At the DD-RSH-CAM, with the vacuum from r2SCAN level, the (11-20) surface of delafossite CuGaO2 [R-3m] (against: water) shows an ionization energy (IE) calculated with the DD-RSH-CAM hybrid functional of 5.93 eV and an electron affinity χ calculated with DD-RSH-CAM of 2.71 eV.